Calculated properties

When BaIr2In3 [Cmcm] is calculated with r²SCAN+rVV10, the magnetic moment per atom is 0.0 μB per atom.

We ran r²SCAN+rVV10 on Sn3Se4 [C2/m] and found that its density ρ is 5.91 g cm⁻³, its formation energy ΔE_cp relative to the most competing phases is 46 meV/atom, its E_coh per atom is 3.45 eV per atom and its DOS at E_F is 0.35 per eV per atom.

We ran r²SCAN on the Mg6Ni(1 2 2) surface [P-1] (non-spin-polarized) and found that its γ_surf is 0.8 J/m^2.

When ThRhSb [F-43m] is calculated with r²SCAN+rVV10, the rigidity modulus is 48 GPa and the elastic modulus is 128 GPa.

We ran r²SCAN+rVV10 on Zn2PN3 [Cmc21] and found that its magnetic moment per atom is 0.0 μB per atom.

When alpha-AgSbS2 [C2/c] is calculated with HSE, the computed E_gap is 2.0 eV. Experimentally, it has a band gap of 1.7 eV (miargyrite).

We ran r²SCAN on langasite-type Ba3Ga3TaSi2O14 and found that its rigidity modulus is 49 GPa and its elastic modulus is 126 GPa.

We ran r²SCAN on the Mn3Ga4(1 0 1) surface [C2/m] and found that its γ_surf is 1.1 J/m^2.

We ran r²SCAN+rVV10 on Ni(N2H5)2(SO4)2 [P-1] and found that its rigidity modulus is 21 GPa and its elastic modulus is 55 GPa.

We ran AFQMC on cohesion (with the RPA's size correction) on RbNaCdO2 [C2/m] and found that its AFQMC cohesive energy is 3.00 eV per atom and its relative correlation contribution to the cohesive energy is 52 %.

When Ti2MoTl [P4/mmm] is calculated with LDA, the density ρ is 9.85 g cm⁻³, the formation energy ΔE_cp relative to the most competing phases is -51 meV/atom and the DOS at E_F is 0.84 per eV per atom.

We ran r²SCAN on Ti3N2 [R-3c] and found that its atomic volume is 11 A^3/atom.